DFT results

monoclinic Ta2W2MoRu5 (P2/m); HSE06 hybrid DFT; average DOS within approximately ±0.4 eV of the Fermi level: 0.432 states/eV per atom